compound, space group, method, remark, result
ordered Cd0.5Zn0.5Se, Cm, r2SCAN + SOC, -, "relaxation-time-normalized electrical conductivity of the undoped crystal along its most conductive axis at 900 K 0.0020 ×10¹⁸ per Ω m s; undoped electrical conductivity over relaxation time along the second principal axis at 900 K 0.0020 ×10¹⁸ per Ω m s; undoped electrical conductivity normalised by relaxation time τ (third principal axis, 900 K) 0.0019 ×10¹⁸ per Ω m s"
Bi2Ge3S6, R3m, r2SCAN + SOC, "The undoped crystal's own electrons and holes change the coefficient by 10 μV/K or more up to 10²¹ per cm³ at 300 K, up to 10²¹ at 600 K and up to 10²¹ at 900 K, and the second set's often at heavier doping and lower temperature too. Those values, of which some even have their sign reversed, hang on the overlap, and on giving electrons and holes the same relaxation time. r2SCAN can close a real gap. HSE06 gives these bands no gap", intrinsic a-axis conductivity per unit relaxation time (σa/τ) at room temperature 51 ×10¹⁸ per Ω m s; intrinsic a-axis conductivity per unit relaxation time (σa/τ) at T = 600 K 48 ×10¹⁸ per Ω m s; intrinsic a-axis conductivity per unit relaxation time (σa/τ) at T = 900 K 46 ×10¹⁸ per Ω m s
TmCuSn, P63/mmc, r2SCAN + SOC, "The undoped crystal's own electrons and holes change the coefficient by 10 μV/K or more up to 10²¹ per cm³ at 300 K, up to 10²¹ at 600 K and up to 10²¹ at 900 K, and the second set's often at heavier doping and lower temperature too. Those values, of which some even have their sign reversed, hang on the overlap, and on giving electrons and holes the same relaxation time. r2SCAN can close a real gap. In the DFT code and without spin-orbit coupling, HSE06 gives these bands no gap", intrinsic a-axis conductivity per unit relaxation time (σa/τ) at room temperature 300 ×10¹⁸ per Ω m s; intrinsic a-axis conductivity per unit relaxation time (σa/τ) at T = 600 K 300 ×10¹⁸ per Ω m s; intrinsic a-axis conductivity per unit relaxation time (σa/τ) at T = 900 K 300 ×10¹⁸ per Ω m s; intrinsic c-axis conductivity per unit relaxation time (σc/τ) at room temperature 120 ×10¹⁸ per Ω m s; intrinsic c-axis conductivity per unit relaxation time (σc/τ) at T = 600 K 120 ×10¹⁸ per Ω m s; intrinsic c-axis conductivity per unit relaxation time (σc/τ) at T = 900 K 130 ×10¹⁸ per Ω m s
SrGa2P2, R-3m, HSE06 + SOC, -, intrinsic a-axis conductivity per unit relaxation time (σa/τ) at room temperature 3.4e-05 ×10¹⁸ per Ω m s; intrinsic a-axis conductivity per unit relaxation time (σa/τ) at T = 600 K 0.022 ×10¹⁸ per Ω m s; intrinsic a-axis conductivity per unit relaxation time (σa/τ) at T = 900 K 0.24 ×10¹⁸ per Ω m s; intrinsic c-axis conductivity per unit relaxation time (σc/τ) at room temperature 6.6e-05 ×10¹⁸ per Ω m s; intrinsic c-axis conductivity per unit relaxation time (σc/τ) at T = 600 K 0.039 ×10¹⁸ per Ω m s; intrinsic c-axis conductivity per unit relaxation time (σc/τ) at T = 900 K 0.41 ×10¹⁸ per Ω m s